Task: estimate the PBEsol result for a neutral N interstitial in TaNbC2 (P-3m1) (32-atom cell).
Answer: mean density of states in a window of roughly ±0.4 eV centred on E_F 0.262 states/eV per atom

Task: estimate the r2SCAN+SOC result for fluorite-type CoSi2.
Answer: mean density of states in a window of roughly ±0.4 eV centred on E_F 0.331 states/eV per atom

Task: estimate the optB86b-vdW result for orthorhombic ordered W0.5Mo0.5Te2 (Pmn21).
Answer: mean density of states in a window of roughly ±0.4 eV centred on E_F 0.336 states/eV per atom

Task: estimate the RPBE result for monoclinic Pd3NiGe2Si2 (Pm).
Answer: mean density of states in a window of roughly ±0.4 eV centred on E_F 0.324 states/eV per atom and E_mix (ref. Ni2GeSi and Pd2GeSi, both Pmc21) 18.18 meV per atom

Task: estimate the PBEsol result for the neutral lithium interstitial (Li_i) in chromite (Cr2FeO4) (periodic cell with 28 atoms).
Answer: mean density of states in a window of roughly ±0.4 eV centred on E_F 0.256 states/eV per atom, spin polarization P close to the Fermi level 80.94 %, total spin magnetic moment of the cell 8.999 Bohr magnetons and largest atomic spin magnetic moment 2.930 Bohr magnetons

Task: estimate the LDA result for hexagonal AlRh3 (P63/mmc).
Answer: mean density of states in a window of roughly ±0.4 eV centred on E_F 0.938 states/eV per atom

Task: estimate the PBE result for a neutral hafnium monovacancy (V_Hf) in tetragonal ordered Hf0.5Ti0.5Ga2 (I-4m2) (periodic cell with 24 atoms).
Answer: mean density of states in a window of roughly ±0.4 eV centred on E_F 0.384 states/eV per atom

Task: estimate the WC result for a gallium-on-silicon substitution (Ga_Si) (next to 6 Co, 1 Pd and 6 Si) in rhombohedral PdCo3Si4 (R3) (25% Ga doping) (remark: doubtful: the average over energy may be far from the value at the Fermi level itself, and can even change the other way).
Answer: mean density of states in a window of roughly ±0.4 eV centred on E_F 0.348 states/eV per atom

Q: What does r2SCAN give for tetragonal RuCoSi4 (P4/mmm)?
A: The mean density of states in a window of roughly ±0.4 eV centred on E_F is 0.381 states/eV per atom and the max. Γ phonon freq. (computed cell) is 442.5 cm⁻¹.

Q: What does r2SCAN give for a neutral silicon monovacancy (V_Si) (next to 6 Co, 1 Ni and 6 Si) in rhombohedral NiCo3Si4 (R3) (periodic cell with 32 atoms)?
A: The mean density of states in a window of roughly ±0.4 eV centred on E_F is 0.324 states/eV per atom.

Q: What does PBE+D3(BJ) give for trigonal MoTaS3Te (P3m1)?
A: The mean density of states in a window of roughly ±0.4 eV centred on E_F is 0.451 states/eV per atom.

Q: What does AM05 give for orthorhombic ordered W0.6Mo0.4Si2 (Fmmm)?
A: The mean density of states in a window of roughly ±0.4 eV centred on E_F is 0.130 states/eV per atom.

Q: What does PBEsol give for monoclinic Sn2CuAg5 (Pm)?
A: The mean density of states in a window of roughly ±0.4 eV centred on E_F is 0.261 states/eV per atom.

Q: What does PBEsol give for orthorhombic Co9Nb2Ti (Cmmm)?
A: The mean density of states in a window of roughly ±0.4 eV centred on E_F is 1.220 states/eV per atom and the largest atomic spin magnetic moment is 0.000 Bohr magnetons.

Task: estimate the PBEsol result for filled skutterudite Fe4LaP12.
Answer: mean density of states in a window of roughly ±0.4 eV centred on E_F 0.290 states/eV per atom

Q: What does PBEsol give for a phosphorus-on-nitrogen substitution (P_N) (next to 2 Nb and 4 Ta) in orthorhombic NbTaCN (Pmm2) (12.5% P doping)?
A: The mean density of states in a window of roughly ±0.4 eV centred on E_F is 0.359 states/eV per atom.

Q: What does PBEsol give for TiTaAlC (P63mc)?
A: The mean density of states in a window of roughly ±0.4 eV centred on E_F is 0.350 states/eV per atom.

Q: What does PBE give for a lead-on-antimony substitution (Pb_Sb) in a sheet of SbNbSe4 (+3% in-plane biaxial strain, 16.7% Pb doping)?
A: The mean density of states in a window of roughly ±0.4 eV centred on E_F is 0.287 states/eV per atom.

Q: What does LAK give for tetragonal Cd4YSbS2O2 (P4/mmm)?
A: The mean density of states in a window of roughly ±0.4 eV centred on E_F is 0.090 states/eV per atom.

Task: estimate the PBEsol result for a silicon-on-gallium substitution (Si_Ga) (next to 2 Ga and 10 Pt) in orthorhombic Ga3Pt5 (Cmmm) (1/12 substitution).
Answer: mean density of states in a window of roughly ±0.4 eV centred on E_F 0.315 states/eV per atom

Task: estimate the PBE result for monoclinic SnTaSe4 (C2/m).
Answer: mean density of states in a window of roughly ±0.4 eV centred on E_F 0.321 states/eV per atom

Q: What does PBE give for a silicon-on-gallium substitution (Si_Ga) in orthorhombic AlGaNP (Pmm2) (1/8 substitution)?
A: The mean density of states in a window of roughly ±0.4 eV centred on E_F is 0.062 states/eV per atom.

Task: estimate the r2SCAN+D3(BJ) result for orthorhombic ordered Ta0.5Nb0.5WSe4 (Pmm2).
Answer: mean density of states in a window of roughly ±0.4 eV centred on E_F 0.333 states/eV per atom

Task: estimate the PBEsol result for a tin-on-indium substitution (Sn_In) (3-fold site) in rhombohedral In2NAs (R3m) (25% Sn doping).
Answer: mean density of states in a window of roughly ±0.4 eV centred on E_F 0.268 states/eV per atom